Simulation summary

Calculations on Si2CSn (space group P2/m) with r²SCAN yield an avg. distance from C to its 4 NNs of 2.000 Å. With r²SCAN, we obtain for SnGe2C3Si2 (space group P1) an avg. distance from C to its 4 NNs of 2.046 Å.